formula; symmetry; case; theory; remark; ΔE_f [eV]
Rh8Al; I4/mmm; neutral Rh vacancy (next to 1 Al and 11 Rh), 27-atom cell, Rh-rich; DFT-PBEsol; -; 2.14
LaScNi₂Ga₂; P3̄m1, No. 164; neutral Sc monovacancy, 24-atom cell, μ_i = μ_i(pure element); r²SCAN+rVV10+SOC; -; 2.98
YSc4In3N8; C2/m; neutral N vacancy (next to 1 In and 5 Sc), 32-atom cell, from the pure elements; DFT (LDA); doubtful: it includes the strain energy of another functional's geometry; 3.51
Ba3Fe2BiO9; P-3m1; neutral Fe vacancy, 30-atom cell, from the pure elements; DFT-r2SCAN; -; 6.04
La₃Si₂N₃O₄; I4̄m2, No. 119; neutral interstitial Cu atom, 60-atom cell, μ_i = μ_i(pure element); SG4; -; 5.22
Cd₄Hg₂Se₅Te; Cm, No. 8; neutral Cd monovacancy (site 4 of 4), 36-atom cell, μ_i = μ_i(pure element); AM05; doubtful: it includes the strain energy of another functional's geometry; 2.76
Cu₂Al₅; R3̄m, No. 166; neutral Al antisite on the Cu site, in the aluminum-rich limit, using a cell of 49 atoms; r²SCAN+rVV10; doubtful; 0.09
ordered Mg₀.₂₅Cd₀.₇₅Se₀.₅Te₀.₅; P3m1, No. 156; neutral Mg monovacancy (next to 3 Se and 1 Te), 48-atom cell, μ_i = μ_i(pure element); DFT (LDA); doubtful: it includes the strain energy of another functional's geometry; 4.79
La4MnOS6; P63mc; neutral S vacancy (3-fold site), 24-atom cell, from the pure elements; optPBE-vdW; not the ground state; 4.23
RbHS; R3m; neutral Rb vacancy, 36-atom cell, from the pure elements; SevenNet-0 (machine-learned potential); -; 2.21
Sr6ZnIn; C2/m; neutral H interstitial, 32-atom cell, from the pure elements; BEEF-vdW; doubtful: it includes the strain energy of another functional's geometry; -0.65
Hf3Pt2NiAl3; P31m; neutral Ni-on-Pt antisite, 27-atom cell, from the pure elements; AM05; doubtful: it includes the strain energy of another functional's geometry; 1.29
RhCu₂Zn₅; C2/m, No. 12; neutral Rh monovacancy, 32-atom cell, μ_i = μ_i(pure element); r²SCAN+D3(BJ)+SOC; doubtful: it includes the strain energy of another functional's geometry; 1.97
CaMg₈Al₄; C2/m, No. 12; neutral Ca antisite on the Mg site (14-fold site), 26-atom cell, μ_i = μ_i(pure element); r²SCAN-L; doubtful: it includes the strain energy of another functional's geometry; -0.10
RuPt₁₄Pd; P4/mmm, No. 123; neutral Ru antisite on the Pt site (site 1 of 5), 32-atom cell, μ_i = μ_i(pure element); DFT-r2SCAN; -; 0.06
TiIrCuAl₆; P4mm, No. 99; neutral Al monovacancy (next to 6 Al, 2 Cu and 2 Ir), 36-atom cell, μ_i = μ_i(pure element); PET-OMAD-S (machine-learned potential); -; 1.28
ordered In₀.₇₅Ga₀.₁₂₅Al₀.₁₂₅N; Pm, No. 6; neutral N monovacancy (site 7 of 8), 32-atom cell, μ_i = μ_i(pure element); DFT-HSE06; doubtful: it includes the strain energy of another functional's geometry; 3.09
ordered Hg₀.₃₇₅Zn₀.₆₂₅S; Pm, No. 6; neutral Hg monovacancy (site 1 of 3), 32-atom cell, μ_i = μ_i(pure element); AM05; doubtful: it includes the strain energy of another functional's geometry; 3.08
AgCuGa; P-6m2; neutral B interstitial, 36-atom cell, from the pure elements; DFT-HSE06; doubtful: it includes the strain energy of another functional's geometry; 2.74
ordered In₀.₅Ga₀.₅As₀.₈₇₅Sb₀.₁₂₅; Pm, No. 6; neutral Ga monovacancy (site 1 of 4), 32-atom cell, μ_i = μ_i(pure element); DFT-PBEsol; doubtful; 2.10
Hf7TaC6N2; Cm; neutral C vacancy (site 4 of 6), 48-atom cell, from the pure elements; DFT-r2SCAN; -; 0.98
La₅Pd₂Au; I4/mcm, No. 140; neutral Au antisite on the La site (14-fold site), 32-atom cell, μ_i = μ_i(pure element); DFT (LDA); doubtful: it includes the strain energy of another functional's geometry; -0.66
HfNiGe; F-43m; neutral Ni interstitial, 24-atom cell, from the pure elements; DFT-PBEsol; -; 0.79
Mg₂IrCuO₆; R3, No. 146; neutral Mg monovacancy (site 1 of 2), 40-atom cell, μ_i = μ_i(pure element); mBEEF; doubtful: it includes the strain energy of another functional's geometry; 6.89